r2SCAN+rVV10 predicts that MoS2 (P63/mmc) has a mean Bader basin volume (Mo) of 12.4 Å³ and a mean Bader basin volume (S) of 23.4 Å³.